With DFT (LDA), we obtain for PdNiSi$_2$ (001) (P2$_1$/m) (slab thickness = 17.8 Å) a WF of 4.8 eV.
Calculations on body-centered cubic tantalum (110) (slab thickness = 4.7 Å) with DFT-PBE yield an average nearest-neighbor distance ⟨d$_{NN}$⟩ of 2.716 angstrom, a film thickness (nucleus to nucleus) of 2.150 angstrom and a minimum nearest-neighbour distance of 2.716 angstrom.
Calculations on GeSi$_2$N$_4$ (010) (P2$_1$/m) (slab thickness = 5.9 Å) with PBE+D3 yield a calculated minimum direct band gap of 1.617 eV.
Calculations on NbWSe$_4$ (C2/m) with PBE+D3(BJ) yield an average interlayer distance d of 6.298 angstrom.
With LAK, we obtain for perovskite cadmium metastannate (001) (slab thickness = 5.6 Å) an EA of 5.3 eV.
With DFT-PBE, we obtain for P incorporated on the O sublattice ($\mathrm{P_{O}}$) (site 1 of 3) in tantala (Cmmm) (20% P doping) a mean dopant-site bond length (CN = 2) of 2.454 angstrom and a relative change in mean atomic volume of 38.18 %.
Calculations on a sheet of SbVC2 (R3m) (2 layers) with DFT-PBE (remark: doubtful) yield a valence band maximum below the vacuum level of 5.7 eV.
Calculations on a sheet of InGaSe2 (P3m1) (3 layers) with PBE0@PBE yield a calculated minimum direct band gap of 2.085 eV.
Calculations on a 2D sheet of WMo$_2$Se$_6$ (Cm) (number of layers: 2) with PBE+D3(BJ) yield an energy of cleavage of 0.6 J/m^2.
Calculations on the (11-20) surface of HfZrN2 (P-6m2) (6.3 Å film) with DFT-PBEsol yield a WF of 3.9 eV.
With rigid-ion Morse (force field), we obtain for the (010) surface of TiSiO4 (Cmmm) (12.7 Å film) a surface energy of 1.7 J/m^2.
Calculations on MnFe$_2$Al (Immm) (+0.75% in-plane biaxial strain, (100)-oriented (pseudocubic {110})) with DFT-PBEsol yield a calculated electronic gap between occupied and empty levels of 0.000 eV.
Calculations on a 2D sheet of 3R-tungsten disulfide (R3m) (number of layers: 4) with DFT (LDA) (remark: doubtful) yield an EA of 4.1 eV.
Calculations on ScNbC$_2$ (11-20) (R-3m) (slab thickness = 6.4 Å) with rev-vdW-DF2 yield a calculated band gap of 0.0 eV.
With DFT-PBE, we obtain for a neutral missing O atom ($\mathrm{V_{O}}$) (4-fold site) in A-lanthana (+1.5% biaxial (0001) strain, 30-atom supercell, La-rich conditions) (remark: doubtful: it includes the strain energy of another functional's geometry) an energy of formation of 0.8 eV.
With r2SCAN+rVV10, we obtain for a 2D sheet of manganese phosphorus triselenide (C2/m) (number of layers: 2) (remark: not the ground state) a magnetic moment per atom of 1.0 Bohr magnetons per atom.
Calculations on Cu incorporated on the Ni sublattice ($\mathrm{Cu_{Ni}}$) in MoNiP (P-62m) (1 in every 9 substituted) with PET-OMat-S (machine-learned potential) yield an energy of substitution of 1.1 eV.
With DFT-HSE06, we obtain for tantalum arsenide (110) (I4$_1$md) (slab thickness = 6.1 Å) a valence band maximum below the vacuum level of 4.2 eV.
With HSE06@PBE, we obtain for a 2D sheet of triniobium octabromide (R-3m) (number of layers: 2) a valence band maximum below the vacuum level of 4.3 eV.
With DFT (LDA), we obtain for ordered PbS$_{0.5}$Se$_{0.5}$ (110) (P4/mmm) (slab thickness = 11.9 Å) an average nearest-neighbor distance ⟨d$_{NN}$⟩ of 2.763 angstrom, a film thickness (nucleus to nucleus) of 8.832 angstrom and a minimum nearest-neighbour distance of 2.690 angstrom.
With PET-OMAD-S (machine-learned potential), we obtain for W substituting for Zr in ZrAgCu4 (F-43m) (1 in 4) an energy of substitution of 3.2 eV.
Calculations on W4Ag (I4/mmm) with DFT-PBEsol yield an elastic constant C$_{33}$ of 290.8 GPa and an elastic constant C$_{44}$ of 112.3 GPa.
Calculations on Li2H2SeO5 (P21) with PBE0 yield a calculated widest DOS gap near the Fermi level E$_F$ of 7.043 eV and a calculated electronic gap between occupied and empty levels of 7.043 eV.
With DFT-PBE, we obtain for alpha-quartz silica (0001) (P3$_1$21) (slab thickness = 5.5 Å) an average nearest-neighbor distance ⟨d$_{NN}$⟩ of 1.582 angstrom, a film thickness (nucleus to nucleus) of 4.659 angstrom and a minimum nearest-neighbour distance of 1.527 angstrom.